Calculated properties

At the DFT-PBEsol level, LiAg2Ga (Fm-3m) shows a mean atomic volume of 15.3 Å³/atom. At the DFT (LDA) level, a sheet of orthorhombic chromium(II) iodide (N = 2 layers) (remark: doubtful) shows a maximum site-projected spin moment of 3.920 μ_B.